DFT results

Compound & Space group & Case & Method & Remark & Result \\
\hline
LiCo6Ge6 & P6/mmm & r2SCAN structure & HSE06 + Boltzmann transport with a constant relaxation time & the same calculation in r2SCAN missed its lab check on Hall coefficients for a constant mean free path; the mean Hall coefficient's sign depends on the scattering that is assumed; so anisotropic that a polycrystal's value can lie far from the mean & ordinary Hall coefficient for B ∥ a and ωcτ ≪ 1 at 295 K (RH < 0 for electrons) -0.462 ×10⁻¹⁰ m³/C; initial slope dρ_H/dB of the ordinary Hall resistivity at 295 K for B ∥ c (negative if electron-like) -11.5 ×10⁻¹⁰ m³/C; orientationally averaged weak-field ordinary Hall coefficient at 295 K -4.15 ×10⁻¹⁰ m³/C \\
CCHCHCHCO* → CCHCCHCO* + H* on Co(0001) & - & - & rev-vdW-DF2 & not checked against measurements & ΔrE for separately adsorbed species 0.07 eV \\
silicon monovacancy near the interface of HfO2 with the (001) face of silicon & - & 3.1 Å into the Si from interface 1, the upper (001) face of Si against HfO2, at a site bonded to 4 Si & HSE06 hybrid DFT & one site in one model; a metastable level; this method missed its lab check; includes rebonding & vertical transition level relative to the Si valence band maximum, q = -1 → -2 1.26 eV; E_rel (q: -1 → -2, after the vertical transition) 0.32 eV; vertical transition level relative to the Si valence band maximum, q = -2 → -1 0.64 eV; E_rel (q: -2 → -1, after the vertical transition) 0.30 eV; mass-weighted distortion ΔQ (-1/-2) 4.1 amu^½ Å \\
gas-phase DEA reaction MnO2F + e⁻ → MnO2 + F⁻ & - & - & ωB97M-V//ωB97X-D3(BJ) & not checked against measurements; a ground state's spin is unsure & reaction threshold energy from thermochemistry at 0 K 0.92 eV \\